DFT results

Sn₂Ge₃S₇Se₃, freestanding sheet by rSCAN (remark: doubtful: it includes the strain energy of another functional's geometry) -> energy of mixing from Sn5S7Se3 and Ge5S7Se3 as such sheets 17.31 meV/atom